Calculated properties

Task: estimate the MACE-MPA-0 (machine-learned potential) result for C3 Ca1 Cd2 N6 (C2/m, No. 12).
Answer: polycrystalline shear wave velocity 2.519 km s⁻¹ and Debye temperature (elastic) 349.2 K

Q: What does MACE-MPA-0+D3(BJ) (machine-learned potential) give for Y7ScIn4N12 (yttrium scandium indium nitride) (I4/mmm, No. 139)?
A: The polycrystalline shear wave velocity is 4.027 km s⁻¹ and the Debye temperature (elastic) is 554.7 K.

Task: estimate the PET-OMat-S (machine-learned potential) result for As3 Fe4 S4 Sb1 (P1, No. 1).
Answer: polycrystalline shear wave velocity 3.953 km s⁻¹ and Debye temperature (elastic) 528.0 K

Task: estimate the SevenNet-0 (machine-learned potential) result for Ti2ZrRuO8 (Immm).
Answer: polycrystalline shear wave velocity 3.751 km s⁻¹ and Debye temperature (elastic) 556.7 K

Task: estimate the MACE-MPA-0 (machine-learned potential) result for As1 B2 Cs2 O16 P3 Zn2 (P1, No. 1).
Answer: polycrystalline shear wave velocity 2.098 km s⁻¹ and Debye temperature (elastic) 277.0 K

Task: estimate the PBE result for ordered InP0.8As0.2 (Imm2, No. 44).
Answer: polycrystalline shear wave velocity 2.512 km s⁻¹ and Debye temperature (elastic) 278.3 K

Task: estimate the r²SCAN result for In2AlGaP2As2 (Fmm2).
Answer: polycrystalline shear wave velocity 2.911 km s⁻¹ and Debye temperature (elastic) 333.4 K

Q: What does PET-MAD-S 1.6 (machine-learned potential) give for ordered K4Sb0.5P2.5 (Amm2, No. 38)?
A: The polycrystalline shear wave velocity is 2.312 km s⁻¹ and the Debye temperature (elastic) is 242.3 K.

Task: estimate the SevenNet-0+D3(BJ) (machine-learned potential) result for As1 O8 P1 Sc2 (I-4m2, No. 119).
Answer: polycrystalline shear wave velocity 4.095 km s⁻¹ and Debye temperature (elastic) 610.1 K

Q: What does GFN1-xTB (tight binding) give for Al3 As2 Ga1 P2 (Pm, No. 6)?
A: The polycrystalline shear wave velocity is 3.136 km s⁻¹ and the Debye temperature (elastic) is 372.3 K.

Q: What does SevenNet-0 (machine-learned potential) give for Al3 B1 In1 P5 (Cm, No. 8)?
A: The polycrystalline shear wave velocity is 3.300 km s⁻¹ and the Debye temperature (elastic) is 408.6 K.

Q: What does PET-OMAD-S (machine-learned potential) give for Tl3AsSe2S (Cm)?
A: The polycrystalline shear wave velocity is 0.918 km s⁻¹ and the Debye temperature (elastic) is 102.7 K.

Task: estimate the PBEsol result for ordered CdSe0.5S0.5 (P-4m2, No. 115).
Answer: polycrystalline shear wave velocity 1.760 km s⁻¹ and Debye temperature (elastic) 198.1 K

Q: What does LDA give for ordered Al0.5Ga0.5P (P-4m2, No. 115)?
A: The polycrystalline shear wave velocity is 3.912 km s⁻¹ and the Debye temperature (elastic) is 476.6 K.

Q: What does PET-OMat-S+D3(BJ) (machine-learned potential) give for Cd4 Hg1 Se3 Te2 (Cm, No. 8)?
A: The polycrystalline shear wave velocity is 1.431 km s⁻¹ and the Debye temperature (elastic) is 152.7 K.

Q: What does SevenNet-0 (machine-learned potential) give for Na3 S4 Se2 Y3 (P-1, No. 2)?
A: The polycrystalline shear wave velocity is 2.511 km s⁻¹ and the Debye temperature (elastic) is 288.1 K.

Q: What does SevenNet-0 (machine-learned potential) give for ordered Sn0.25Ge0.75F2 (C2, No. 5)?
A: The polycrystalline shear wave velocity is 1.235 km s⁻¹ and the Debye temperature (elastic) is 156.9 K.

Q: What does GFN1-xTB (tight binding) give for In3GaN4 (P-43m)?
A: The polycrystalline shear wave velocity is 2.425 km s⁻¹ and the Debye temperature (elastic) is 319.9 K.

Q: What does PBEsol give for TiCrH (Amm2)?
A: The polycrystalline shear wave velocity is 3.577 km s⁻¹ and the Debye temperature (elastic) is 558.5 K.

Task: estimate the MEAM (force field) result for Si5C3 (P-43m).
Answer: polycrystalline shear wave velocity 5.468 km s⁻¹ and Debye temperature (elastic) 773.3 K

Q: What does MACE-MPA-0 (machine-learned potential) give for Y6Fe3Cu intermetallic (P-3, No. 147)?
A: The polycrystalline shear wave velocity is 1.930 km s⁻¹ and the Debye temperature (elastic) is 226.2 K.

Task: estimate the PBE result for Al4P3As (R3m).
Answer: polycrystalline shear wave velocity 4.120 km s⁻¹ and Debye temperature (elastic) 490.2 K

Q: What does PBEsol give for As1 Lu2 O8 V1 (I-4m2, No. 119)?
A: The polycrystalline shear wave velocity is 2.999 km s⁻¹ and the Debye temperature (elastic) is 429.7 K.

Task: estimate the SevenNet-0 (machine-learned potential) result for YScTa2O8 (yttrium scandium tantalum oxide) (P2, No. 3).
Answer: polycrystalline shear wave velocity 2.805 km s⁻¹ and Debye temperature (elastic) 402.5 K